r2SCAN+D4 predicts that monoclinic SiSe2 (space group P2_1/c) has a density of 3.83 g/cm³ and an energy above competing phases of -511 meV/atom. Experimentally, SiSe2 (phase not stated) has a density of 3.665 g/cm³.
r2SCAN+U predicts that hexagonal Ca5V3O13H (space group P6_3) (spin-restricted) has a density of 3.22 g/cm³. Experiment gives Ca5V3O13H (apatite, P63/m) a density of 3.204 g/cm³ (X-ray density, from lattice parameters).
r²SCAN predicts that Zn3Ga6Ge2SiAs3P9 (space group Cm) has a density of 4.36 g/cm³, an energy above competing phases of 10 meV/atom and a cohesive energy of 3.44 eV/atom.
r2SCAN+rVV10 gives orthorhombic ordered HgSe0.25S0.75 (space group Pmn2_1) a density of 7.68 g/cm³, an energy above competing phases of 42 meV/atom and a cohesive energy of 2.07 eV/atom.
r²SCAN predicts that tetragonal Al8PdTi2 (space group P4/mmm) has a density of 3.95 g/cm³, an energy above competing phases of 60 meV/atom, a cohesive energy of 4.28 eV/atom and a states at Fermi level of 0.52 per eV per atom.
r2SCAN+U+rVV10 gives Mn5MoO13 (space group P-3) a density of 4.08 g/cm³ and an energy above competing phases of 167 meV/atom.
r²SCAN predicts that tetragonal Nb13Ba4RbO22 (space group I4mm) has a density of 6.63 g/cm³, an energy above competing phases of 27 meV/atom, a cohesive energy of 6.56 eV/atom and a states at Fermi level of 0.22 per eV per atom.
PBEsol predicts that monoclinic Zr4Hf2C4O3 (space group P2_1/m) has a density of 8.59 g/cm³, an energy above competing phases of 86 meV/atom and a states at Fermi level of 0.19 per eV per atom.
r²SCAN predicts that rhombohedral HfY4N5 (space group R-3m) has a density of 7.22 g/cm³, an energy above competing phases of 18 meV/atom, a cohesive energy of 6.64 eV/atom and a states at Fermi level of 0.14 per eV per atom.
r2SCAN+rVV10 predicts that trigonal Na2Ba4C12H7 (space group P-3m1) has a density of 3.46 g/cm³, an energy above competing phases of 18 meV/atom, a cohesive energy of 5.10 eV/atom and a states at Fermi level of 0.18 per eV per atom.
r²SCAN predicts that Zr16Cd5Ga5N8 (space group P-6m2) has a density of 7.17 g/cm³, an energy above competing phases of 54 meV/atom, a cohesive energy of 5.51 eV/atom and a states at Fermi level of 0.32 per eV per atom.
r²SCAN predicts that orthorhombic CrZrGe (space group Pnma) has a density of 6.93 g/cm³, an energy above competing phases of 23 meV/atom, a cohesive energy of 4.93 eV/atom and a states at Fermi level of 0.60 per eV per atom.
r²SCAN gives cubic Bi4S3F6 (space group I-43d) a density of 6.45 g/cm³, an energy above competing phases of 267 meV/atom and a cohesive energy of 3.27 eV/atom.
r²SCAN gives monoclinic Ti2YCeLa2O10 (space group Pm) a density of 5.35 g/cm³ and a cohesive energy of 7.02 eV/atom.
r2SCAN+U gives monoclinic VCr2Li3O6 (space group C2/m) a density of 4.26 g/cm³ and an energy above competing phases of 6 meV/atom.
r²SCAN predicts that Sr5Rh2Bi (space group I4/mcm) has a density of 5.45 g/cm³, an energy above competing phases of -6 meV/atom, a cohesive energy of 3.28 eV/atom and a states at Fermi level of 0.49 per eV per atom.
r²SCAN predicts that ScMn6Sn7 (space group Cm) has a density of 7.13 g/cm³, a cohesive energy of 3.36 eV/atom and a states at Fermi level of 0.616 per eV per atom.
r²SCAN predicts that Ir2In3 (space group I4/mmm) has a density of 13.08 g/cm³, an energy above competing phases of 185 meV/atom, a cohesive energy of 4.36 eV/atom and a states at Fermi level of 0.43 per eV per atom.
r²SCAN predicts that orthorhombic CuPr4LiO8 (space group Cmmm) has a density of 6.46 g/cm³ and an energy above competing phases of -9 meV/atom.
PBEsol gives Nb3Pd7Te2 (space group Immm) a density of 9.60 g/cm³, an energy above competing phases of 79 meV/atom and a states at Fermi level of 0.54 per eV per atom.
r2SCAN+rVV10 predicts that tetragonal Cd2SF2 (space group P4_2/nmc) has a density of 5.47 g/cm³, an energy above competing phases of 39 meV/atom and a cohesive energy of 3.29 eV/atom.
r2SCAN+rVV10 gives Sc11Te16 (space group C2/m) a density of 5.29 g/cm³, an energy above competing phases of 30 meV/atom, a cohesive energy of 4.62 eV/atom and a states at Fermi level of 0.18 per eV per atom.
r²SCAN predicts that triclinic Sn6CrGe6Te13 (space group P1) has a density of 5.91 g/cm³, an energy above competing phases of 83 meV/atom, a cohesive energy of 3.04 eV/atom and a states at Fermi level of 0.03 per eV per atom.
r2SCAN+rVV10 gives IrS (space group P42/mmc) a density of 11.08 g/cm³, an energy above competing phases of 356 meV/atom, a cohesive energy of 5.41 eV/atom and a states at Fermi level of 0.77 per eV per atom.
r2SCAN+rVV10 predicts that triclinic InZn12Cs7Se16 (space group P1) has a density of 5.13 g/cm³, an energy above competing phases of 35 meV/atom and a cohesive energy of 3.01 eV/atom.
r2SCAN+D3 predicts that Ti20S21 (space group Pmm2) has a density of 4.47 g/cm³, an energy above competing phases of 31 meV/atom and a states at Fermi level of 0.14 per eV per atom.
r²SCAN predicts that NaNbO3 (space group R3c) has a density of 4.55 g/cm³, an energy above competing phases of -51 meV/atom and a cohesive energy of 5.95 eV/atom. As measured, NaNbO3 (natroniobite) has a density of 4.4 g/cm³ (natural mineral).
r2SCAN+U predicts that rhombohedral NiBaO3 (space group R-3m) has a density of 6.26 g/cm³, an energy above competing phases of 57 meV/atom and a states at Fermi level of 0.28 per eV per atom.
r²SCAN gives Re2B3 (space group P-3m1) a density of 13.96 g/cm³, an energy above competing phases of 2 meV/atom, a cohesive energy of 7.15 eV/atom and a states at Fermi level of 0.26 per eV per atom.
r2SCAN+U+rVV10 predicts that rhombohedral Mo2Ta2Co6O17 (space group R32) has a density of 5.98 g/cm³ and an energy above competing phases of 51 meV/atom.
PBEsol gives hexagonal Ga3Pd2La (space group P6/mmm) a density of 8.66 g/cm³, an energy above competing phases of 16 meV/atom and a states at Fermi level of 0.40 per eV per atom.
r²SCAN gives tetragonal Al3IrOs (space group I4mm) a density of 11.26 g/cm³, an energy above competing phases of 56 meV/atom, a cohesive energy of 5.94 eV/atom and a states at Fermi level of 0.25 per eV per atom.